Calculated properties

With mBEEF, we obtain for the (100) B5 N4 P1 surface (space group I4̄, no. 82) (6.0 Å film) a valence band maximum below the vacuum level of 5.57 eV. Calculations on a (001)-oriented film of As1 Ca1 Li1 (about 8 Å thick, with Cd for the outermost Ca) with PBEsol+D3 yield a valence band maximum below the vacuum level of 3.99 eV. Calculations on the (010) surface of Sc2InAl2N5 (space group Imm2) (8.8 Å film) with GGA-PBEsol yield a valence band maximum below the vacuum level of 4.23 eV. Calculations on the (010) surface of GaAl2P2Sb (space group Cm) (8.0 Å film) with r2SCAN-L yield a valence band maximum below the vacuum level of 5.45 eV. With GGA-PBEsol, we obtain for the (110) Cl1 Li1 surface (space group P4₂/mnm, no. 136) (11.6 Å film) a valence band maximum below the vacuum level of 5.89 eV. With HSE, we obtain for a neutral Te-on-Zr antisite defect in a sheet of S4 Te1 Zr1 (36-atom cell) a valence band maximum below the vacuum level of 6.51 eV. With GGA-PBEsol, we obtain for the (112̄0) As1 In1 Te1 Zn1 surface (space group R3m, no. 160) (6.4 Å film) a valence band maximum below the vacuum level of 5.04 eV. With GGA-PBEsol, we obtain for the (100) Cd3 Mg2 S3 Se2 surface (space group Imm2, no. 44) (6.2 Å film) a valence band maximum below the vacuum level of 5.59 eV. Calculations on the (100) Ga1 In4 P5 surface (space group I4̄, no. 82) (13.7 Å film) with HSE03 yield a valence band maximum below the vacuum level of 4.78 eV. Calculations on the (110) Li1 Se2 Tl1 Zn1 surface (space group C2/m, no. 12) (11.6 Å film) with SG4 yield a valence band maximum below the vacuum level of 5.08 eV. Calculations on the (001) surface of Mg4VO5 (space group I4/m) (4.2 Å film) with r2SCAN+D3(BJ)-ATM (remark: not the ground state) yield a valence band maximum below the vacuum level of 1.90 eV. Calculations on the (100) surface of Ga2BAs3 (space group I-4m2) (9.4 Å film) with HSE yield a valence band maximum below the vacuum level of 4.97 eV. With r²SCAN, we obtain for the (100) Ag1 La1 Se3 Sr1 surface (space group P2₁/m, no. 11) (15.3 Å film) a valence band maximum below the vacuum level of 5.47 eV. Calculations on the (010) Hg1 S3 Zn2 surface (space group Fdd2, no. 43) (5.9 Å film) with GGA-PBEsol yield a valence band maximum below the vacuum level of 5.79 eV. With HSE, we obtain for the (010) Mg1 Pb2 S3 surface (space group Immm, no. 71) (11.5 Å film) a valence band maximum below the vacuum level of 4.62 eV. Calculations on the (100) O3 U1 surface (space group P2₁2₁2₁, no. 19) (10.4 Å film) with PBEsol+U yield a valence band maximum below the vacuum level of 6.89 eV. With r²SCAN, we obtain for the (010) surface of HgSnS (space group P21/m) (9.9 Å film) a valence band maximum below the vacuum level of 4.24 eV. With HISS, we obtain for the (001) surface of BaTeS3 (space group Pnma) (11.0 Å film) a valence band maximum below the vacuum level of 5.66 eV. With HLE16, we obtain for the (110) Br2 Cl1 In2 K1 surface (space group I4/mmm, no. 139) (6.4 Å film) a valence band maximum below the vacuum level of 5.80 eV. Calculations on the (100) Mg1 S2 Te1 Zn2 surface (space group Imm2, no. 44) (4.0 Å film) with r²SCAN yield a valence band maximum below the vacuum level of 5.59 eV. With LDA, we obtain for the (10-11) surface of Ca3N2 (space group P-3m1) (8.9 Å film) a valence band maximum below the vacuum level of 2.74 eV. With LDA, we obtain for the (101̄0) In2 S1 surface (space group P31m, no. 157) (11.4 Å film) a valence band maximum below the vacuum level of 4.44 eV. Calculations on the (001) surface of wolframite-type NiMoO4 (space group P2/c) (4.9 Å film) with GGA-PBEsol (remark: not the ground state) yield a valence band maximum below the vacuum level of 6.48 eV. Calculations on the (112̄0) Ga5 N2 P2 Sb1 surface (space group R3m, no. 160) (3.6 Å film) with HISS+SOC (remark: doubtful: this k-mesh is coarse for a metal) yield a valence band maximum below the vacuum level of 5.95 eV.